Computed values

Sn solute at the (10-12)[1-210] symmetrical tilt grain boundary in hcp Ru, one solute per 0.69 nm² of boundary area; r2SCAN (remark: this method missed its lab check); segregation energy at the preferred site with respect to the substitutional position in bulk Ru (negative = exothermic) -0.50 eV